Calculated properties

We ran r²SCAN on CrCo2PdN (space group P4/mmm) and found that its volume is 11 Å3/atom.

We ran SCAN on monoclinic Ba2Bi2O5 (space group P2_1/c) and found that its formation energy per atom is -2.1 eV per atom.

When monoclinic Ag4Sn (space group C2/m) (+3.6% biaxial (100) strain at constant perpendicular cell length) is calculated with MACE-MPA-0 (machine-learned potential) (remark: doubtful), the E_strain is 20.10 meV per atom and the average in-plane stress (tensile positive) is 4.255 GPa.

We ran HSE on CrB-type TaB (+1% isotropic strain within the (001) plane) and found that its theoretical band gap is 0.0 eV. In experiments on unstrained TaB (Cmcm), the band gap is 0 eV (a metal, no gap).

We ran MACE-MPA-0+D3(BJ) (machine-learned potential) on CuAg3Zn2Si2S8 (space group P1) (+1% uniaxial strain along [010]) and found that its volume is 20 Å3/atom.

When rhombohedral V2Mn3CoSn2 (space group R3m) is calculated with r²SCAN+rVV10 (remark: doubtful: the average over energy may be far from the value at the Fermi level itself, and can even change the other way), the density of states within about 0.2 eV of the Fermi energy is 0.197 states/eV per atom.

We ran r²SCAN on tetragonal LuCo2Ga2 (space group I4/mmm) and found that its volume is 15 Å3/atom.

We ran PBE0 on tetragonal Ag2Li2TiS4 (space group I-42m) and found that its theoretical band gap is 3.4 eV.

We ran rVV10 on C18H12Br4 (space group P-1) (+2.4% biaxial strain in the (001) plane, other dimensions held) (remark: doubtful) and found that its mh* (harmonic average over directions) is 0.562 m0.

We ran GGA-PBEsol on WIr3Co2 (space group C2/m) (-2.25% uniaxial strain along [001]) and found that its lattice parameter a is 8.739 Å, its length of lattice vector b is 2.696 Å, its unit cell dimension c is 7.306 Å, its volumetric mass density is 18.53 g/cc, its mean distance to the closest neighbouring atom is 2.599 Å and its smallest first-neighbour distance of iridium is 2.577 Å.

We ran r²SCAN on monoclinic Ta7W (space group C2/m) and found that its volumetric mass density is 16.92 g/cc, its mean distance to the closest neighbouring atom is 2.802 Å, its lattice parameter a is 9.876 Å, its length of lattice vector b is 4.642 Å, its unit cell dimension c is 6.595 Å and its interaxial angle β in the conventional cell is 109.7 degrees.

We ran GGA-PBEsol on cubic MnRhCoGe (space group F-43m) (under uniaxial strain of -1% in the [111] direction) and found that its density of states within about 0.2 eV of the Fermi energy is 0.278 states/eV per atom, its average vF is 5.858 10⁵ m/s, its spin polarisation in the vicinity of the Fermi level is 85.54 %, its maximum local spin moment is 3.319 μ_B, its magneto-crystalline anisotropy energy per atom (positive values indicate an easy axis) is -0.009 meV per atom and its magnetocrystalline anisotropy energy per unit volume (positive values favor an easy axis) is -0.119 MJ/m³.

When trigonal Zr2VS4Se2 (space group P3m1) is calculated with HSE06+D3(BJ), the theoretical band gap is 0.3 eV.

We ran r²SCAN on monoclinic ScMnO3 (space group P2_1/c) (remark: not the ground state) and found that its maximum local spin moment is 3.740 μ_B. Experimentally, ScMnO3 (hexagonal YMnO3 type, P63cm) has an ordered moment of 4 μB (for Mn, approximate, neutron diffraction).

When monoclinic YScTl2Se4 (space group P2/m) is calculated with LDA (VWN), the theoretical band gap is 0.7 eV.

We ran GGA-PBEsol on cubic Au6InO8 (space group Fm-3m) and found that its volume is 16 Å3/atom.